Computed values

[r2SCAN] amorphous In-Zn-O with In:Zn = 1:5, O atom (bonded to 1 In and 3 Zn; 2.56 Å from the defect) at interstitial H (charge -1; as H on metal; nearest metals In at 1.8 Å, Zn at 1.8 Å, Zn at 2.8 Å, Zn at 2.9 Å and Zn at 3.0 Å) (remark: not checked against measurements; a learned potential made the glass; usually not the lowest form at this charge; without the cell's charged background, about 0.2 eV higher per unit of positive charge; with the core hole its sign may differ): initial-state oxygen 1s core-electron binding energy minus its mean value in the film without defects = -0.22 eV, initial-state ΔBE(O 1s) vs. the same atom without the defect = -0.15 eV
[r2SCAN] amorphous In-Zn-O with In:Zn = 2:1, O atom (bonded to 4 In; 2.98 Å from the defect) at an O vacancy (charge 0; the missing O was bonded to 4 In; nearest metals In at 1.7 Å, In at 2.4 Å, In at 2.5 Å, In at 2.8 Å and Zn at 3.7 Å) (remark: such values missed their lab check; a learned potential made the glass; includes a lasting rearrangement of the glass): ¹⁷O quadrupole coupling C_Q (eQV_zz/h) = 2.68 MHz, quadrupolar asymmetry parameter η_Q = 0.70
[HSE06-D3(BJ)//r²SCAN+rVV10] bare bixbyite Y2O3(111) surface, reaction Y(CH3COO)* + CH3COOH(g) → Y(CH3COO)2* + H* (on O) at a top Y atom (originally bonded to 5 O), surface area of 1.94 nm² per cell (remark: not checked against measurements; a state may be metastable): ΔE of ligand uptake = -2.06 eV
[r²SCAN on HSE06 geometries] rutile TiO2 in P42/mnm, Ru on Ti's site, charge +3, spin 1/2, about Cs symmetry, nucleus: O with 3 Ti at 1.93 to 2.03 Å, 3.56 Å from the atom with the most spin, mean of 2 alike: electric quadrupole interaction constant eQV_zz/h of O-17 = -1.27 MHz, local spin population from Voronoi analysis = 0.010 electrons
[r2SCAN] CaF2 in Fm-3m, interstitial Mg, in the lowest form on its migration path (remark: a rival form or path lies close; not checked against measurements): one third of the trace of the isotropic elastic dipole tensor, Tr(P)/3, in the +2 charge state with the Fermi energy at the valence-band edge (positive if the defect expands the lattice) = 8.9 eV
[r2SCAN] additional Br atom in a-Ti37Al27C36, in one cell, at the highest saddle of the easiest endless path, with nearby atoms Ti 2.43, Al 2.45, Al 2.52, Ti 2.77 Å away, without zero-point energy (remark: not checked against measurements; the chain of hops may not join up in DFT; for H in metallic glasses such barriers are mostly above the measured ones; a learned potential made the glass): activation energy Q_p for permeation from gaseous Br2 on a per-atom basis = 3.22 eV
[r2SCAN] HfN in Fm-3m, free-standing 1.8 nm thick (100) film, 8 atomic layers, 300 K, current along [001] (remark: not checked against measurements): G_ball/W = 20.6 G₀/nm, Sharvin conductance per unit cross section G_Sh/A = 0.886 ×10¹⁵ S/m², ballistic G/A as a fraction of the bulk value = 0.828, CRTA conductivity divided by the bulk value at identical τ = 0.736
[harmonic transition-state theory on rev-vdW-DF2] the reaction CCH2CHCC* → CCHCHCC* + H* on Ir(100) (remark: this method missed its lab check on barriers): log10(k_f/s⁻¹) at 200 °C = 5.6, log10(k_f/s⁻¹) at 300 °C = 7.0, log10(k_f/s⁻¹) at 400 °C = 7.9, log₁₀(k_−1/s⁻¹), reverse step, per site with θ = 1 for each reacting adsorbate, T = 300 °C = 4.3